Compound	Space group	Functional	Result
SrHfSnS5	P21/m	r2SCAN meta-GGA	atomic volume 24 Å³/atom
Nd2TiVO6	P21/c	r2SCAN meta-GGA	modulus of rigidity 86 GPa; modulus of elasticity 222 GPa
B$_{16}$Co$_{7}$Sc$_{12}$	P6/mmm	r2SCAN meta-GGA	K$_{0}$ 163 GPa
AlAs$_{3}$Mn$_{3}$	Cm	r²SCAN+rVV10	crystal density 5.31 g/cm³; signed distance to the hull of all other phases (positive above) 126 meV/atom; cohesive energy E$_{c}$ 3.67 eV/atom; D(E$_{F}$) 0.28 per eV per atom
H$_{2}$Mn$_{2}$Ti$_{3}$	I4/mmm	DFT (PBEsol)	crystal density 5.88 g/cm³; signed distance to the hull of all other phases (positive above) 39 meV/atom; D(E$_{F}$) 0.78 per eV per atom
C$_{2}$Mn$_{3}$N	P$\bar{6}$m2	r2SCAN meta-GGA	noncollinear stabilization energy relative to the most stable collinear configuration 24.4 meV per magnetic atom; stabilisation energy of non-collinear magnetic order at fixed crystal structure 31.0 meV per magnetic atom; E(lowest coplanar or collinear) − E(noncoplanar) 0.0 meV per magnetic atom; E(trial's own order) − E(lowest order found, collinear or not) 29.4 meV per magnetic atom; angle between the nearest non-collinear spins 120 °; m$_{net}$ per magnetic atom (spins free to rotate) 0.00 μB
C$_{5}$TaTc$_{4}$WZr$_{4}$ (001)	Pmmn	r2SCAN meta-GGA	specific surface energy 1.6 J/m2
Mn$_{3}$O$_{4}$Sr	P2$_{1}$	r²SCAN+U	crystal density 5.14 g/cm³
FeGeHO$_{4}$	Cc	HSE06 hybrid DFT	calculated minimum direct band gap 3.60 eV; calculated E$_{g}$^SOC 3.52 eV
CNRe$_{2}$W	R3m	r2SCAN meta-GGA	crystal density 17.61 g/cm³; cohesive energy E$_{c}$ 7.17 eV/atom; D(E$_{F}$) 0.319 per eV per atom
Ag$_{2}$HfO$_{3}$	P2$_{1}$2$_{1}$2$_{1}$	r2SCAN meta-GGA	magnetic moment 0.0 μ_B/atom
Cr$_{3}$S$_{6}$Ti$_{2}$	R$\bar{3}$	r2SCAN meta-GGA	heat of formation -1.2 eV/atom